First-principles data

[BEEF-vdW] Mn5CoIn6 (space group Immm): electronic density of states near the Fermi level (within about 0.4 eV) = 0.907 states/eV per atom, spin polarization near the Fermi level = -39.26 %, maximum site-projected spin moment = 2.927 μB
[r²SCAN] In2AlSe4 (space group P-421m): electronic density of states near the Fermi level (within about 0.4 eV) = 0.289 states/eV per atom, energy relative to the I-42m ordering = 44.30 meV/atom
[GGA-PBEsol] Ta8Co3NiAl12 (space group R-3m), at 10 GPa: electronic density of states near the Fermi level (within about 0.4 eV) = 0.703 states/eV per atom
[r²SCAN] YHfPt6 (space group Amm2): electronic density of states near the Fermi level (within about 0.4 eV) = 0.462 states/eV per atom, energy relative to the P4/mmm ordering = 3.643 meV/atom
[HSE] Ti5Co6Cu (space group Immm), uniaxially strained by +1.5% along [001]: electronic density of states near the Fermi level (within about 0.4 eV) = 0.399 states/eV per atom, total energy per atom referenced to zero strain = 2.025 meV/atom, uniaxial stress (+ tensile, − compressive) = 3.463 GPa
[mBEEF] Ba2CuFeO3S (space group P4/nmm): electronic density of states near the Fermi level (within about 0.4 eV) = 0.180 states/eV per atom, spin polarization near the Fermi level = -28.79 %, maximum site-projected spin moment = 4.017 μB
[MVS] NiIn2O4 (space group Fd-3m), spins ferromagnetic: electronic density of states near the Fermi level (within about 0.4 eV) = 0.475 states/eV per atom, spin polarization near the Fermi level = -99.85 %, maximum site-projected spin moment = 1.632 μB
[GAM] La3Ni2O6 (space group I4/mmm), +2.4% biaxial strain in the (001) plane: electronic density of states near the Fermi level (within about 0.4 eV) = 0.751 states/eV per atom
[DFT-LDA] zirconium dodecaboride (ZrB12) (space group Fm-3m): electronic density of states near the Fermi level (within about 0.4 eV) = 0.099 states/eV per atom
[r²SCAN+rVV10] PtNi8 (space group I4/mmm), spins ferromagnetic: electronic density of states near the Fermi level (within about 0.4 eV) = 1.172 states/eV per atom, spin polarization near the Fermi level = -74.38 %, maximum site-projected spin moment = 0.835 μB
[r²SCAN] Ti5Ga6 (space group Cmmm): electronic density of states near the Fermi level (within about 0.4 eV) = 0.611 states/eV per atom
[optPBE-vdW] BaAgNiAl5 (space group C2/m), uniaxially strained by +1.5% along [010]: electronic density of states near the Fermi level (within about 0.4 eV) = 0.328 states/eV per atom
[SCAN] Cd2FeO3Cl (space group P4/nmm): electronic density of states near the Fermi level (within about 0.4 eV) = 0.143 states/eV per atom, spin polarization near the Fermi level = -41.08 %, maximum site-projected spin moment = 3.965 μB
[GGA-PBEsol] PtPd3Fe4 (space group I4/mmm), AFM, alternating (100) planes: electronic density of states near the Fermi level (within about 0.4 eV) = 1.689 states/eV per atom, maximum site-projected spin moment = 2.720 μB, E − E_FM (reference started ferromagnetic) = 290.4 meV per Fe atom
[r²SCAN] Sn3Ti3C4Ge2 (space group P3m1), external pressure of 1 GPa: electronic density of states near the Fermi level (within about 0.4 eV) = 0.458 states/eV per atom
[GGA-PBEsol] TiV3O8 (space group Pm), +2.4% shear strain between [100] and [010]: electronic density of states near the Fermi level (within about 0.4 eV) = 0.360 states/eV per atom, spin polarization near the Fermi level = 73.33 %, maximum site-projected spin moment = 1.066 μB, total energy per atom referenced to zero strain = 0.676 meV/atom, shearing stress = 0.572 GPa
[TM] MgCo2AsP (space group Fmm2), I4mm-ordered: electronic density of states near the Fermi level (within about 0.4 eV) = 0.622 states/eV per atom
[r²SCAN] LaRuIrAsP (space group C222): electronic density of states near the Fermi level (within about 0.4 eV) = 0.465 states/eV per atom, energy relative to the C2221 ordering = 6.651 meV/atom
[PBEsol+D3(BJ)-ATM] lutetium dodecaboride (LuB12) (space group Fm-3m): electronic density of states near the Fermi level (within about 0.4 eV) = 0.073 states/eV per atom
[GGA-PBEsol] BaMnOsO6 (space group P-31m): electronic density of states near the Fermi level (within about 0.4 eV) = 0.457 states/eV per atom, spin polarization near the Fermi level = 32.55 %, maximum site-projected spin moment = 2.193 μB, energy relative to the P312 ordering = 63.91 meV/atom
[rSCAN] CrAu6In (space group P4/mmm), moments aligned ferromagnetically: electronic density of states near the Fermi level (within about 0.4 eV) = 0.373 states/eV per atom, spin polarization near the Fermi level = 6.41 %, maximum site-projected spin moment = 3.964 μB
[GGA-PBEsol] FeCoPd4Pt10 (space group C2/m): electronic density of states near the Fermi level (within about 0.4 eV) = 1.137 states/eV per atom, spin polarization near the Fermi level = -12.40 %, maximum site-projected spin moment = 3.167 μB
[optB88-vdW] Ta2TiNb3C6 (space group P3m1): electronic density of states near the Fermi level (within about 0.4 eV) = 0.454 states/eV per atom
[r²SCAN-L] ZrNbCAs (space group P-3m1), P-3m1 order with 10% unlike pairs: electronic density of states near the Fermi level (within about 0.4 eV) = 0.230 states/eV per atom
[BEEF-vdW] FeIr3 (space group Pm-3m), +1.5% biaxial strain in the (111) plane: electronic density of states near the Fermi level (within about 0.4 eV) = 1.098 states/eV per atom, maximum site-projected spin moment = 2.596 μB
[r²SCAN] ScPd4ZnGa2 (space group P4/mmm), P4/mmm site ordering, fraction of unlike pairs = 100%: electronic density of states near the Fermi level (within about 0.4 eV) = 0.446 states/eV per atom
[r²SCAN] Au3Ag4Cu2Bi3 (space group P3m1) (remark: doubtful): electronic density of states near the Fermi level (within about 0.4 eV) = 0.271 states/eV per atom
[HSE] Ag9Al5Si (space group R3): electronic density of states near the Fermi level (within about 0.4 eV) = 0.195 states/eV per atom
[TPSS] Ta3WAs4 (space group P-1): electronic density of states near the Fermi level (within about 0.4 eV) = 0.410 states/eV per atom
[HSE] KV2S2O (space group P4/mmm): electronic density of states near the Fermi level (within about 0.4 eV) = 0.146 states/eV per atom, maximum site-projected spin moment = 1.829 μB
[optB88-vdW] Sc2Zn3Si (space group Fmmm): electronic density of states near the Fermi level (within about 0.4 eV) = 0.563 states/eV per atom
[GGA-PBEsol] ordered Ba2.5Sr1.5CaZn (space group I4mm), I4mm site ordering, fraction of unlike pairs = 47%: electronic density of states near the Fermi level (within about 0.4 eV) = 1.252 states/eV per atom, energy relative to the Imm2 ordering = -5.466 meV/atom